{"formula": "rhombohedral Bi₂Se₃", "case": "P interstitial", "xc": "DD-RSH-CAM", "r_min(P–Se), charge state q = +5 [Å]": 2.20, "r_min(P–Se), charge state q = +3 [Å]": 2.28, "r_min(P–Se), charge state q = +1 [Å]": 2.29, "r_min(P–Se), charge state q = -1 [Å]": 2.21}